Calculations on a Cl atom (bonded to Ta) of intact adsorbed TaCl5 on clean NiAl(110) surface (at a coverage of 1.08/nm²) with r2SCAN+rVV10 yield a bond length d(Cl-Ta) of 2.37 Å and a height z (z = 0 at the top heavy atom of the adsorbate-free surface) of 4.7 Å.

With r2SCAN+rVV10, we obtain for a Cl atom (in Cl4Ta; bonded to Ta) of the adsorbed product of the step TaCl5 → TaCl4* + Cl* on bare Ir(111) (coverage 0.98 per nm²) (remark: the product may have lower forms) a bond length d(Cl-Ta) of 2.29 Å and a height z (z = 0 at the top heavy atom of the adsorbate-free surface) of 3.8 Å.